Calculated properties

Calculations on a reconstructed α-cristobalite SiO$_2$(101) with NH$_2$, after adsorbing 1.2 HF per nm² (in-plane supercell area: 1.63 nm2) with RPBE//r2SCAN+rVV10 (remark: the surface is metastable, as it has a lower form) yield a change in the vacuum level from the unmodified surface, with potentials aligned deep in the slab of 0.32 eV.